First-principles data

According to DFT-HSE06, the (11-20) surface of GaF3 in R-3c (ending in 2 F over F, from the bulk band edges) has an electron affinity of 5.83 eV. According to DFT-r2SCAN, the (10-1) CrBaSeO6 surface in #5 (top layer O, then BaCrSeO3, from the bulk band edges) has an electron affinity of 4.42 eV.